DFT results

LiScSTe in #25, -2% equibiaxial strain in (001) / GGA-PBEsol / lowest optical phonon at the zone centre (negative if imaginary): 87.44 cm⁻¹
Ta3Mo5 in #47, +1.5% equibiaxial strain in (010) / r²SCAN / density of states within about 0.2 eV of the Fermi level: 0.557 states/eV per atom / energy relative to the unstrained cell: 7.799 meV/atom / mean in-plane stress, positive in tension: 5.171 GPa
TiPtSe4 in #164 / GFN1-xTB (tight binding) / lowest optical phonon at the zone centre (negative if imaginary): -78.71 cm⁻¹
BaSr2Sn3O9 in #123, +1.5% equibiaxial strain in (001) / GGA-PBE / electron effective mass: 0.15 electron masses